Simulation summary

Compound  Case  Theory  Remark  1σ scatter in ΔEB(In 3d) over 7 sites where the atom is In [eV]
amorphous In-Zn oxide (In:Zn = 1:1)  metal atom (of those within 4 Å) whose 1s level changes most at an O vacancy (charge +2)  LAK ΔSCF on r2SCAN geometries  not checked against measurements; a learned potential made the glass; some sites aren't minima in HSE06; some sites include a lasting rearrangement of the glass  0.28